First-principles data

According to PBE, the (100) surface of rutile hafnia (4.8 Å slab) has a CBM depth below vacuum of 3.0 eV. As measured, HfO2 (phase not stated) has an electron affinity of 2.5 eV.
According to PBEsol, the (010) surface of GaIn2As3 (space group Cc) (19.0 Å slab) has a CBM depth below vacuum of 4.4 eV.
At the r2SCAN+rVV10 level, a sheet of SnHfO3 (space group R-3) (1 layer) shows a CBM depth below vacuum of 1.9 eV.
According to PBEsol, the (110) surface of chalcopyrite zinc germanium arsenide (space group I-42d) (6.1 Å slab) has a CBM depth below vacuum of 4.9 eV. As measured, ZnGeAs2 (chalcopyrite, I-42d) has an electron affinity of 4.2 eV.
According to PBE, the (10-10) surface of ScAlN2 (space group R-3m) (3.5 Å film) has a CBM depth below vacuum of 2.3 eV.
According to PBE, the (11-20) surface of SrPbCl4 (space group R-3m) (7.5 Å film) has a CBM depth below vacuum of 2.8 eV.
According to PBE, the (11-20) surface of scandium aluminate (space group R3c) (10.1 Å slab) has a CBM depth below vacuum of 2.6 eV.
According to SCAN, a 2D form of PbSnSe2 (remark: doubtful) has a CBM depth below vacuum of 3.0 eV.
According to vdW-DF-cx, the (11-20) surface of SnMgAs2 (space group R3m) (6.5 Å slab) has a CBM depth below vacuum of 5.0 eV.
According to r2SCAN, the (001) surface of KSbS2 (space group C2/c) (14.8 Å slab) has a CBM depth below vacuum of 3.3 eV.
At the PBE+D3(BJ) level, a 2D form of BiSbS3 (space group R3m) (2-layer-thick film) (remark: doubtful) shows a CBM depth below vacuum of 5.3 eV.
According to optB86b-vdW, a 2D form of rhombohedral molybdenum disulphide (3-layer-thick film) (remark: doubtful) has a CBM depth below vacuum of 4.5 eV. As measured, MoS2 (P63/mmc) has an electron affinity of 4 eV.
At the PBE level, the (010) surface of Si3Ge (space group Cc) (H-terminated 6.7 Å slab) shows a CBM depth below vacuum of 3.7 eV.
According to PBE, the (100) surface of zirconium titanate (space group I-4m2) (5.9 Å slab) has a CBM depth below vacuum of 4.1 eV.
At the LAK level, a sheet of WSSe (remark: doubtful) shows a CBM depth below vacuum of 3.2 eV.
According to optB88-vdW, the (100) surface of SnGeO4 (space group P-421m) (4.6 Å slab) has a CBM depth below vacuum of 6.0 eV.
According to HSE06, a 2D form of SnSSe (space group P3m1) (2-layer-thick film) (remark: doubtful) has a CBM depth below vacuum of 5.4 eV.
At the r2SCAN level, the (11-20) surface of wurtzite aluminum phosphide (3.9 Å slab) shows a CBM depth below vacuum of 3.7 eV.
At the PBEsol level, a sheet of HfNBr shows a CBM depth below vacuum of 4.1 eV.
According to PBEsol, a 2D form of bismuth(III) selenide has a CBM depth below vacuum of 5.1 eV.
At the HSE06@PBE level, the (110) surface of pyrite-type ZnSe2 (space group Pa-3) (6.6 Å film) shows a CBM depth below vacuum of 3.9 eV.
According to HSE06@PBE, the (10-10) surface of wurtzite germanium carbide (H-terminated 8.4 Å slab) has a CBM depth below vacuum of 1.3 eV.
At the LDA level, the (11-20) surface of Pb2SSe (space group R3m) (4.2 Å slab) shows a CBM depth below vacuum of 3.5 eV.
According to PW91, the (11-20) surface of hexagonal diamond silicon (H-terminated 5.7 Å slab) has a CBM depth below vacuum of 3.1 eV.